crystal; symmetry; system; theory; result; measured
ordered ZnTe0.8S0.2; Imm2; -; r2SCAN+rVV10; volume 26.2 Å³/atom; -
Sr5Cu12MnSi6Se24; C2; -; r2SCANh; formation energy -0.83 eV/atom; -
In3AsSe3; R3m; -; r2SCAN+rVV10; magnetic moment 0.00 μB/atom; -
rock-salt TiN; Fm-3m; no spin; r2SCAN meta-GGA; formation energy -1.94 eV/atom; TiN (Fm-3m): formation enthalpy = -80 kcal/mol (298 K)